First-principles data

At the r2SCAN+rVV10//rev-vdW-DF2 level, Ru(C₂H₅)F₄(a) → Ru(C₂H₄)F₄(a) + H(a) on the Ru(0001) facet (remark: the same calculation in rev-vdW-DF2 missed its lab check) shows an activation barrier relative to the adsorbed reactant of 0.73 eV.
According to RPBE//rev-vdW-DF2, the reaction SiBr3I* → SiBr2I* + Br* on Si-terminated C54-TiSi2(111) (remark: the reactant is unbound in this method, so this means little) has an activation barrier relative to the adsorbed reactant of 0.48 eV.
According to optB88-vdW//rev-vdW-DF2, NHNH(a) → NHN(a) + H(a) on the Cu(111) facet (remark: the same calculation in rev-vdW-DF2 missed its lab check) has an activation barrier relative to the adsorbed reactant of 1.20 eV and a transition-state level on the energy profile, with the gas-phase reactant as zero of 0.29 eV.
According to rev-vdW-DF2, CH₃CHCHCH₂(a) → CH₂CHCHCH₂(a) + H(a) on the Rh(211) facet (remark: this method missed its lab check) has an activation barrier relative to the adsorbed reactant of 0.23 eV.
According to rev-vdW-DF2, dissociation of adsorbed N₂ into 2 adsorbed N atoms on Co/Si-terminated CoSi(100) (remark: this method missed its lab check) has an activation barrier relative to the adsorbed reactant of 2.61 eV and a transition-state level on the energy profile, with the gas-phase reactant as zero of 1.60 eV.
According to RPBE//rev-vdW-DF2, the decomposition of chemisorbed or physisorbed C₂H₅ to surface-bound CH₃CH and H on N/Ti-terminated TiN(100) has an activation barrier relative to the adsorbed reactant of 2.21 eV.
At the optB88-vdW//rev-vdW-DF2 level, N₂* → 2 N* on F-precovered Mo(110) (10.7 F/nm²) (1.12 nm² cell) (remark: the same calculation in rev-vdW-DF2 missed its lab check on clean surfaces' barriers; the layer rearranges into a higher form than its reference, and a lower one may exist; the layer has a lower arrangement that the search missed) shows an activation barrier relative to the adsorbed reactant of 0.77 eV and a reverse activation barrier from the separately adsorbed products of 2.77 eV.
According to optB88-vdW//rev-vdW-DF2, the reaction MoOCl2* → MoCl2* + O* on Si-terminated Mo3Si(110) (remark: the same calculation in rev-vdW-DF2 missed its lab check) has an activation barrier relative to the adsorbed reactant of 0.38 eV.